| Compound | Method | Result |
|---|---|---|
| Ni3Si(110)/Al2TiO5(010) interface | r2SCAN+rVV10 | shortest distance across the interface 1.87 angstrom; dipole potential step across the interface -0.54 eV |
| TaO2(100)/SrMg2As2(0001) interface | r2SCAN+rVV10 | shortest distance across the interface 1.97 angstrom; dipole potential step across the interface 1.16 eV |
| I4/m Ti5Se4(110) on P63/mmc MoS2(0001) | r2SCAN+rVV10 | shortest distance across the interface 2.78 angstrom; dipole potential step across the interface -0.95 eV |
| P63/mmc Zr(0001) on F-43m InSb(111)A | r2SCAN+rVV10 | shortest distance across the interface 2.94 angstrom |